DFT results

With r2SCAN, we obtain for vacancy-assisted Pd migration in IrAl (Pm-3m) (substitutional on the Ir site, paired with V_Ir) (remark: not checked against measurements; the ideal crystal is unstable in this method) a solute–vacancy binding enthalpy at 0 K (positive when the pair is bound) of -0.09 eV.
Calculations on vacancy-assisted La migration in Ti2N (P4_2/mnm) (substitutional on the Ti site, paired with V_Ti) with r2SCAN (remark: not checked against measurements; the host rearranges differently round the pair and the lone vacancy) yield a solute–vacancy binding enthalpy at 0 K (positive when the pair is bound) of 1.88 eV.
With optB86b-vdW on r²SCAN geometries, we obtain for vacancy-assisted Na migration in ZrSi2 (Cmcm) (substitutional on the Si site, bound to V_Si, lattice parameters c < a < b) (remark: not checked against measurements) a solute–vacancy binding enthalpy at 0 K (positive when the pair is bound) of -0.07 eV.
With optB86b-vdW on r²SCAN geometries, we obtain for vacancy-assisted Ta migration in Ti3SiC2 (P6_3/mmc) (starting from Ta_Si + V_Si, lowest-energy pair with Ta moved to the Ti site) (remark: not checked against measurements; the host rearranges differently round the pair and the lone vacancy) a solute–vacancy binding enthalpy at 0 K (positive when the pair is bound) of 0.02 eV.
With PBEsol on r²SCAN geometries, we obtain for W migration by the vacancy mechanism in NiSi2 (Fm-3m) (on Ni's site, paired with a vacancy of Ni) (remark: not checked against measurements) a solute–vacancy binding enthalpy at 0 K (positive when the pair is bound) of 0.17 eV.
With r2SCAN, we obtain for vacancy-assisted Hf migration in Ni2Si (Pnma) (Ni sublattice, paired with V_Ni, lattice parameters b < a < c) (remark: not checked against measurements) a solute–vacancy binding enthalpy at 0 K (positive when the pair is bound) of 0.44 eV.
Calculations on vacancy-assisted Be migration in NiAl (Pm-3m) (substitutional on the Al site, paired with V_Al) with PBEsol on r²SCAN geometries (remark: not checked against measurements; in the lowest pair an atom of Ni has filled the Al vacancy and left its own site empty) yield a solute–vacancy binding enthalpy at 0 K (positive when the pair is bound) of 0.01 eV.
With r2SCAN, we obtain for vacancy-assisted Cr migration in TiSi2 (Cmcm) (replacing titanium, paired with a titanium vacancy, with a < c < b) (remark: not checked against measurements) a solute–vacancy binding enthalpy at 0 K (positive when the pair is bound) of 0.06 eV.
Calculations on Ti migration by the vacancy mechanism in VN (P-6m2) (on V's site, paired with a vacancy of V) with PBEsol on r²SCAN geometries (remark: not checked against measurements) yield a solute–vacancy binding enthalpy at 0 K (positive when the pair is bound) of 0.33 eV.
With RPBE on r²SCAN geometries, we obtain for vacancy-assisted Ta migration in Mo2C (Pbcn) (replacing molybdenum, paired with a molybdenum vacancy, with a < c < b) (remark: not checked against measurements) a solute–vacancy binding enthalpy at 0 K (positive when the pair is bound) of 0.02 eV.
With RPBE on r²SCAN geometries, we obtain for vacancy-assisted Ir migration in Ta2C (P-3m1) (substitutional on the Ta site, paired with V_Ta) (remark: not checked against measurements; the host rearranges differently round the pair and the lone vacancy) a solute–vacancy binding enthalpy at 0 K (positive when the pair is bound) of 0.69 eV.
With PBEsol on r²SCAN geometries, we obtain for vacancy-assisted Re migration in MoSi2 (I4/mmm) (substitutional on the Mo site, paired with V_Mo) (remark: not checked against measurements; may not be converged with the cell's size; a structure wasn't relaxed in its final electronic state) a solute–vacancy binding enthalpy at 0 K (positive when the pair is bound) of 0.15 eV.
With optB86b-vdW on r²SCAN geometries, we obtain for Sb migration by the vacancy mechanism in TaC (Fm-3m) (on C's site, paired with a vacancy of C) (remark: not checked against measurements; may not be converged with the cell's size) a solute–vacancy binding enthalpy at 0 K (positive when the pair is bound) of 0.45 eV.
With r2SCAN, we obtain for vacancy-assisted Ca migration in RuTi (Pm-3m) (starting from Ca_Ru + V_Ru, lowest-energy pair with Ca moved to the Ti site) (remark: not checked against measurements; a structure wasn't relaxed in its final electronic state; may not be converged with the cell's size; the host rearranges differently round the pair and the lone vacancy) a solute–vacancy binding enthalpy at 0 K (positive when the pair is bound) of 0.38 eV.
Calculations on vacancy-assisted In migration in WC (P-6m2) (substitutional on the C site, paired with V_C) with PBEsol on r²SCAN geometries (remark: not checked against measurements) yield a solute–vacancy binding enthalpy at 0 K (positive when the pair is bound) of 0.55 eV.
With PBEsol on r²SCAN geometries, we obtain for vacancy-assisted Cr migration in TaSi2 (P6_222) (substitutional on the Ta site, paired with V_Ta) (remark: not checked against measurements) a solute–vacancy binding enthalpy at 0 K (positive when the pair is bound) of 0.25 eV.
Calculations on vacancy-assisted Fe migration in Ni2Al3 (P-3m1) (substitutional on the Al site, paired with V_Al) with r2SCAN (remark: not checked against measurements) yield a solute–vacancy binding enthalpy at 0 K (positive when the pair is bound) of 0.00 eV.
Calculations on vacancy-assisted Cd migration in V2N (P-31m) (on the V sublattice, in a pair with one V vacancy) with r2SCAN (remark: not checked against measurements) yield a solute–vacancy binding enthalpy at 0 K (positive when the pair is bound) of 0.63 eV.
Calculations on Ir migration by the vacancy mechanism in TiSi (Pnma) (on Si's site, paired with a vacancy of Si, axes b < c < a) with RPBE on r²SCAN geometries (remark: not checked against measurements) yield a solute–vacancy binding enthalpy at 0 K (positive when the pair is bound) of 0.40 eV.
Calculations on Os migration by the vacancy mechanism in W2C (P-31m) (on W's site, paired with a vacancy of W) with RPBE on r²SCAN geometries (remark: not checked against measurements) yield a solute–vacancy binding enthalpy at 0 K (positive when the pair is bound) of 0.39 eV.
With PBEsol on r²SCAN geometries, we obtain for vacancy-assisted K migration in TiB2 (P6/mmm) (substitutional on the Ti site, paired with V_Ti) (remark: not checked against measurements; may not be converged with the cell's size) a solute–vacancy binding enthalpy at 0 K (positive when the pair is bound) of -0.18 eV.
With RPBE on r²SCAN geometries, we obtain for vacancy-assisted Zn migration in MoC (P-6m2) (substitutional on the C site, paired with V_C) (remark: not checked against measurements) a solute–vacancy binding enthalpy at 0 K (positive when the pair is bound) of 0.34 eV.
With r2SCAN, we obtain for vacancy-assisted Zr migration in NbC (Fm-3m) (substitutional on the Nb site, paired with V_Nb) (remark: not checked against measurements) a solute–vacancy binding enthalpy at 0 K (positive when the pair is bound) of -0.03 eV.
With r2SCAN, we obtain for vacancy-assisted La migration in TaN (P-6m2) (substitutional on the Ta site, paired with V_Ta) (remark: not checked against measurements; may not be converged with the cell's size; a structure wasn't relaxed in its final electronic state) a solute–vacancy binding enthalpy at 0 K (positive when the pair is bound) of 1.93 eV.